DFT results

Task: estimate the DFT (r2SCAN) result for an O atom (bonded to 2 In and 1 Ga; 3.50 Å from the defect) at an O vacancy with one H 4.3 Å away (charge +1; as H on metal; the missing O was bonded to 2 In and 1 Ga; the metals nearest to the vacant site are Ga at 1.9 Å, In at 2.4 Å, In at 2.9 Å, Zn at 3.3 Å and Zn at 4.0 Å) in low-density a-InGaZnO4 (ρ = 4.75 g/cm³) (remark: not checked against measurements; a learned potential made the glass; without the cell's charged background, about 0.2 eV higher per unit of positive charge; with the core hole its sign may differ).
Answer: O 1s binding energy shift in the initial-state approximation, relative to the O mean in the pristine film 0.11 eV and initial-state O 1s core-level shift (CLS) from the same atom's binding energy in the pristine structure 0.17 eV

Q: What does DFT (r2SCAN) give for an O atom (bonded to 3 Ga; 3.61 Å from the defect) at an O vacancy holding two H (charge +2; as one H on metal and a hydroxyl; the missing O was bonded to 1 In, 1 Ga and 2 Zn; nearest metals Zn at 1.9 Å, Zn at 2.0 Å, Ga at 2.2 Å, In at 2.4 Å and Ga at 3.5 Å) in amorphous In-Ga-Zn oxide (In:Ga:Zn = 1:4:1) (remark: not checked against measurements; a learned potential made the glass; the structure isn't a minimum in HSE06; without the cell's charged background, about 0.2 eV higher per unit of positive charge; with the core hole its sign may differ)?
A: The O 1s binding energy shift in the initial-state approximation, relative to the O mean in the pristine film is 0.03 eV and the initial-state O 1s core-level shift (CLS) from the same atom's binding energy in the pristine structure is 0.03 eV.

Q: What does DFT (r2SCAN) give for an O atom (neighbours Ga at 1.80 Å (which has 4 O), Ga at 1.90 Å (4 O), In at 2.20 Å (5 O); 2.41 Å from the defect) at interstitial H (charge -1; as H on metal; nearest metals Ga at 1.7 Å, In at 1.9 Å, In at 2.4 Å, Ga at 2.9 Å and Ga at 3.4 Å) in In-Ga-O in the amorphous phase (In:Ga at. ratio 1:2) (remark: not checked against measurements; a learned potential made the glass; usually not the lowest form at this charge; without the cell's charged background, about 0.2 eV higher per unit of positive charge; with the core hole its sign may differ)?
A: The O 1s binding energy shift in the initial-state approximation, relative to the O mean in the pristine film is -0.42 eV and the initial-state O 1s core-level shift (CLS) from the same atom's binding energy in the pristine structure is -0.97 eV.